dissociation of adsorbed H₂ into 2 adsorbed H on Ir(211) precovered with 2.2 hexafluoroacetylacetonate per nm² (1.82 nm² cell, hfac: hexafluoroacetylacetonate) was studied in r2SCAN+rVV10//rev-vdW-DF2 (remark: not checked against measurements; it may split as it lands), where its ΔE of reaction with adsorbates at infinite separation equals -1.04 eV.
Within HSE06, S on O's site next to Ti on Hf's site in monoclinic HfO2 (P21/c) (charge -1, spin 1/2, on the O site with 3 Hf at a mean 2.08 Å, about C1 symmetry, nucleus: O with 1 Ti at 1.91 Å and 2 Hf at 2.03 to 2.12 Å, 1.91 Å from the atom with the most spin) is found to have a Fermi contact hyperfine coupling a_iso of ¹⁷O of 4.96 MHz, a ¹⁷O anisotropic HFCC A_aniso (A∥ = A_iso + 2A_aniso) of 0.35 MHz, a CQ(¹⁷O) of -0.88 MHz, an asymmetry parameter of the electric-field-gradient (EFG) tensor of 0.40, a ∫(ρ↑ − ρ↓) dV over the atom's Voronoi cell of -0.002 electrons and a s-orbital spin population in the atom's PAW sphere of -0.001 electrons.